DFT results

r2SCAN predicts that OSe₂Sr₃ [P-3m1] has a volume of 25.8 Å³ per atom.